Computed values

crystal  symmetry  case  functional  remark  result
P(OMe)3 adsorbed on hydroxylated α-Al2O3(0001), with 15.3 bridging OH per nm²  -  non-dissociative adsorption, θ = 0.73 nm⁻²  rev-vdW-DF2//r²SCAN+rVV10  not checked against measurements  adsorption energy, defined as E(adsorbate/surface) − E(surface) − E(free adsorbate) -0.76 eV
thermal ALD of Ru on Ru(0001) from RuCl4, then B2H6  -  doses: 10 Pa for 2 s then 100 Pa for 10 s, with 5 s purges  a mean-field microkinetic model on rev-vdW-DF2 (worse than guessing on published processes)  this model missed its lab check; unlimited, CVD-like growth from an endless supply of gas; the outcome rests on a by-product's vapour pressure, which is very unsure  net growth per cycle (GPC) of Ru at 400 °C 57 atoms/nm²
Sb–Os pair (neutral atoms, isolated)  -  lowest electronic state found, relative to the separated-atom limit  scalar-relativistic r²SCAN  not checked against measurements; lacks spin-orbit coupling, which matters here  interaction energy ΔE_int at 1.8 Å 5.615 eV; interaction energy ΔE_int at 2 Å -0.447 eV; interaction energy ΔE_int at 2.2 Å -2.457 eV
gas-phase dissociation Hf(MeCp)(NMe2) → Hf(NMe2) + MeCp  -  -  PBE0-D3(BJ)//ωB97X-D3(BJ)  not checked against measurements; a ground state's spin is unsure  bond dissociation energy D_0 4.10 eV
wurtzite-phase ZnO(0001) hydroxylated to a coverage of 5.6 bridge-bonded OH per nm²  -  RuO4 adsorbed, 1.08 nm² supercell  HSE06-D3(BJ)//r²SCAN+rVV10  not checked against measurements; includes a rearrangement of the surface; the polar slab has an unscreened field  adsorption energy for molecular (undissociated) adsorption, negative if favorable -0.98 eV
beta-gallia  -  W_Ga center, charge-state-specific ground-state geometry  hybrid DFT (HSE06)  not checked against measurements  charge-state +3 relaxation volume, Fermi level pinned to the valence band edge 6.9 Å^3; relaxation volume in charge state +3 with the Fermi level at the conduction band minimum 29.1 Å^3; sensitivity of the defect formation energy to biaxial tensile strain in the (001) plane, charge state +3, electron chemical potential at the VBM -83 meV/%; strain derivative of the defect formation energy under uniaxial tension along [100], charge state +3, Fermi level at the VBM 30 meV/%
HfN  Fm-3m  Mo migration by the interstitial mechanism  DFT (r2SCAN)  not checked against measurements  Em (3D) 1.51 eV; dissolution energy of Mo at the rate-limiting saddle point (reference: bulk molybdenum) 12.06 eV
clean TiN(100)  -  reaction PhSH → SH* + C6H5* (PhSH = benzenethiol), 1.16 nm² supercell  RPBE//r²SCAN+rVV10  r2SCAN+rVV10 missed its lab check on barriers  activation energy Ea referenced to the adsorbed state 0.91 eV; saddle-point energy relative to the isolated reactants 1.22 eV
amorphous InGaZnO4 quenched at 270 K/ps  -  O atom (bonded to 2 In and 1 Ga; 3.37 Å from the defect) at interstitial H (charge -1; as a hydroxyl; nearest metals Ga at 2.3 Å, Ga at 2.6 Å, In at 2.9 Å, Ga at 2.9 Å and Zn at 3.0 Å)  DFT (r2SCAN)  not checked against measurements; a learned potential made the glass; metals trap two of the electrons, and in HSE06 such forms are almost never as stable as charge +1; includes a lasting rearrangement of the glass; without the cell's charged background, about 0.2 eV higher per unit of positive charge; with the core hole its sign may differ  initial-state chemical shift of the O 1s binding energy from its mean in the defect-free film 0.25 eV; O 1s binding energy shift in the initial-state approximation, relative to the same atom without the defect -0.01 eV
(Sc, Sb) co-doped rutile TiO2 with 2 Sc and 2 Sb on Ti sites in 8 formula units  -  lowest arrangement found, stress-free, space group C2/m, the ideal rutile cell's axes a ≤ b, single domain at 0 K and fixed strain  DFT-LDA  the same calculation in r2SCAN+rVV10 missed its lab check; undoped rutile TiO2 comes out much too soft  average static dielectric constant 41.2; εs along a 45.7; static dielectric constant along b 45.7; c-axis static κ 32.1
polar orthorhombic (Pca21) ZrO2  -  (111) film at 0% biaxial strain, single domain, axis 1 the long one and 3 along the polarization as counted from fluorite  DFT (r2SCAN)  not checked against measurements  stiffness coefficient C44 86 GPa; stiffness coefficient C55 84 GPa; stiffness coefficient C66 122 GPa
Ne–Pd pair (neutral atoms, isolated)  -  lowest-lying state found, taken as positive with the positive pole at Pd  scalar-relativistic r²SCAN  -  dipole moment at a separation of 0.5 Å 1.16 D; dipole moment at a separation of 0.6 Å -0.25 D; dipole moment at a separation of 0.7 Å -1.89 D; dipole moment at a separation of 0.8 Å -2.91 D; dipole moment at a separation of 0.9 Å -3.50 D; dipole moment at a separation of 1 Å -3.48 D
c-indium sesquioxide  -  Sc_In center, 1 × 10²⁰ cm⁻³ neutral defects on C2 indium sites  PBEsol (partly with r²SCAN force constants) + T-matrix and Boltzmann transport  the same calculation in r2SCAN missed its lab check  mean phonon-defect scattering rate τ⁻¹ at a frequency of 0.5 THz 0.0066 ns⁻¹; mean phonon-defect scattering rate τ⁻¹ at a frequency of 1 THz 0.10 ns⁻¹; mean phonon-defect scattering rate τ⁻¹ at a frequency of 1.5 THz 0.50 ns⁻¹; mean phonon-defect scattering rate τ⁻¹ at a frequency of 2 THz 1.6 ns⁻¹; mean phonon-defect scattering rate τ⁻¹ at a frequency of 3 THz 9.1 ns⁻¹; mean phonon-defect scattering rate τ⁻¹ at a frequency of 4 THz 27 ns⁻¹
amorphous In-Ga-Zn oxide (In:Ga:Zn = 10:1:1)  -  O atom (of a hydroxyl; neighbours In at 2.13 Å (which has 6 O), In at 2.25 Å (6 O), In at 2.34 Å (6 O); H at 1.008 Å; 1.01 Å from the defect) at interstitial H (charge +1; as a hydroxyl; nearest metals Zn at 2.2 Å, In at 2.6 Å, In at 2.7 Å, In at 2.8 Å and In at 2.9 Å)  r²SCAN with a full core hole  such values missed their lab check; a learned potential made the glass  oxygen K-edge absorption threshold shift ΔE relative to the same atom in the absence of the defect 1.90 eV; change in oxygen K-edge X-ray absorption centroid energy from that of the same atom without the defect 1.30 eV
reaction Cu(hfac)2* → Cu(CF3C(O)CC(CF3)O)(hfac)* + H* on Al-terminated θ-CuAl2(001) precovered with 2.7 CH3 per nm²  -  1.83 nm² cell, hfac: hexafluoroacetylacetonate  RPBE//rev-vdW-DF2  the barrier may be too high, as the path starts above the reactants' lowest state; the surface itself rearranges  Ea,app (from the gas-phase reactant) 0.18 eV; difference in gas-referenced transition-state energy between the covered and clean surfaces (covered − clean) 1.12 eV
amorphous In-Ga-Zn-O (In:Ga:Zn = 1:1:4)  -  Zn atom (bonded to 4 O; 3.28 Å from the defect) at an O vacancy (charge 0; the missing O was bonded to 1 In, 1 Ga and 1 Zn; nearest metals In at 1.9 Å, Zn at 2.0 Å, Ga at 2.0 Å, Zn at 3.2 Å and Zn at 3.3 Å)  DFT (r2SCAN)  such values missed their lab check; a learned potential made the glass; it may ionize in a larger cell; the sign means little, as η is near 1  ⁶⁷Zn quadrupole coupling C_Q (eQV_zz/h) 15.5 MHz; EFG asymmetry parameter η 0.94
a-In-Zn-O (cation ratio In:Zn = 1:1)  -  O atom (bonded to 1 In and 3 Zn at 1.95 to 2.24 Å), non-defective cell, melt-quench realization 2  HSE06 on r²SCAN geometries  such values missed their lab check; a learned potential made the glass  ¹⁷O quadrupole coupling C_Q (eQV_zz/h) 2.81 MHz
the reaction MoOCl4* → MoCl4* + O* on Mo(110) precovered with 10.7 Si per nm²  -  1.12 nm² cell  harmonic transition-state theory on r²SCAN+rVV10//rev-vdW-DF2  the same calculation in rev-vdW-DF2 missed its lab check on clean surfaces' barriers; the surface itself rearranges; an adsorbed state may be short-lived; it may split as it lands; a ligand has nearly left the adsorbed molecule; may be too fast, as any rise to the separated fragments isn't counted  log10 kf(200 °C) in s⁻¹ 8.6; log10 kf(300 °C) in s⁻¹ 9.2; log10 kf(400 °C) in s⁻¹ 9.7
reaction Al(acac)* → Al* + acac* on Al/Co-terminated CoAl(110)  -  acac: acetylacetonate  harmonic transition-state theory on rev-vdW-DF2  this method missed its lab check on barriers  log10 kf(200 °C) in s⁻¹ -6.1; log10 kf(300 °C) in s⁻¹ -2.8; log10 kf(400 °C) in s⁻¹ -0.6; log10 of the reverse rate constant in s⁻¹ at 300 °C, per site at unit coverages 6.4
Ba1 Nb4 O6  No. 123  DFT-r2SCAN optimised crystal structure  LAK  -  ⟨vF⟩ 5.22 ×10⁵ m/s
(-111) facet of monoclinic HfO2 hydroxylated to 2.3 terminal and 2.3 bridging OH sites per nm²  -  band of the symmetric C-O stretch of O bonded to C and Hf (mixed with the C-C stretch of C bonded to C and two O; skeletal bend at C bonded to C and two O; one mode per cell) at the reacting site after the step OH* + CF3COOH → O2CCF3* + H2O, cell area 1.3 nm²  r²SCAN+rVV10  such values missed their lab check in r2SCAN+rVV10; the product may have lower forms  ω_harm 1462 cm-1; harmonic wavenumber ν̃ of the deuterated analogue (D instead of H) 1462 cm-1
the gas-phase reaction Zr2F8 → 2 ZrF4  -  -  r²SCAN+rVV10//PBE0-D3(BJ)  not checked against measurements  reaction enthalpy for dissociation at 298 K 100.0 kJ/mol
copper  -  (Ta_Cu–V_Cu) defect complex, minimum-energy geometry along the jump path  DFT (r2SCAN)  a rival form or path lies close; the same calculation in PBEsol missed its lab check  P_min, lowest principal value of the elastic dipole tensor Pij (P > 0 for expansion) 0.2 eV; intermediate principal elastic dipole component (sign convention: positive = expansive) 3.2 eV; elastic dipole tensor, max. principal value (> 0 for expansion) 4.5 eV
thermal ALD of Ir on Ir(111) from Ir(Me-amd)(CO)2, then N2H4  -  doses: 10 Pa for 2 s then 100 Pa for 10 s, with 5 s purges, Me-amd: N,N'-dimethylacetamidinate  a mean-field microkinetic model on r²SCAN+rVV10//rev-vdW-DF2 (worse than guessing on published processes)  this model missed its lab check; the model has no sink for the precursor's carbon, so any that stays limits growth; no growth of Ir, with solid C favoured; that may be false, as this functional puts deposition too far uphill; not yet steady  net growth per cycle (GPC) of Ir at 100 °C 0.0078 atoms/nm²
diffusion of the Ni vacancy in bulk NiSi2  -  -  RPBE  the same calculation in r2SCAN missed its lab check  diffusion barrier 1.84 eV
the gas-phase dissociative electron attachment e⁻ + GeH3(SH) → GeH2(SH) + H⁻  -  -  PBE0-D3(BJ)//ωB97X-D3(BJ)  not checked against measurements  0 K thermochemical threshold energy 2.71 eV
single Cu adatom on the Co_0.75Pb_0.25 top layer of Co(0001)  -  -  transition-state theory on r²SCAN+rVV10 with RPBE's prefactor  not checked against measurements; the added element's arrangement is assumed  single-path hopping rate in the most favorable direction at 25 °C 23000 s⁻¹; single-path hopping rate in the most favorable direction at 100 °C 930000 s⁻¹; single-path hopping rate in the most favorable direction at 250 °C 6.2e+07 s⁻¹; single-path hopping rate in the most favorable direction at 400 °C 6.3e+08 s⁻¹
α-quartz SiO2  P3221  Tc on Si's site, in its lowest form at each charge  DFT (r2SCAN)  the spin is unsure; the supercell may bias an open shell's anisotropy; not checked against measurements  slope of the defect formation energy versus biaxial strain in the (001) plane (tensile positive) for charge state 0 -19 meV/%; lowest slope of formation energy vs. tensile strain among defect orientations, uniaxial stress along [100], charge 0 -11 meV/%; strain derivative of the defect formation energy for uniaxial stress along [100] (tensile strain positive), charge state 0, maximum over defect orientations -3 meV/%
silicon carbodiimide nitride  No. 41  As_Si center  r²SCAN with HSE06 band edges  a further charge may be stable; this method missed its lab check  highest stable charge state 1 e; lowest thermodynamically stable charge state -1 e
reaction [TaO(OH)4(H2O)]⁻ + C2H4O2 ⇌ [Ta(C2H3O2)(OH)5]⁻ + H2O in aqueous solution  -  ligand, in any protonation state: acetate  PBE0-D3(BJ)/SMD//B3LYP-D4 with 12 explicit outer waters  not checked against measurements, and ωB97M-V/SMD's mean absolute error on binding constants is 1.8 log units  logarithmic equilibrium constant log K at 25 °C 5.3
gas-phase reaction Si(tBu)F3 → SiF3 + tBu  -  -  a collision-limit estimate on ωB97M(2)//PBE0-D3(BJ)  not checked against measurements  upper-limit estimate of log10(k∞ / s⁻¹) at T = 200 °C -22.4; upper-limit estimate of log10(k∞ / s⁻¹) at T = 300 °C -15.0; upper-limit estimate of log10(k∞ / s⁻¹) at T = 400 °C -9.8
t-phase HfO2 (P42/nmc) with 6.25% Cd (cation-site basis) and 3.12% compensating O vacancies (O-site basis)  -  fully relaxed Hf30Cd2O62 supercell, one special quasi-random structure  DFT (PBEsol)  not checked against measurements; the tetragonal cell is distorted, and is tetragonal only on average  direction-averaged optical permittivity 5.11